We ran r²SCAN on Cu at the Σ9 (221)[1-10] symmetric tilt boundary in face-centred cubic Ir (substitutional (Ir replaced), solute loading 4.51 atoms per nm²) and found that its minimum Cu-Ir distance is 2.53 Å, its nearest-neighbor Cu-Cu distance (shortest) is 2.72 Å, its Bader charge of the Cu solute is 0.34 e and its dilation normal to the GB plane relative to the clean GB is -0.06 Å.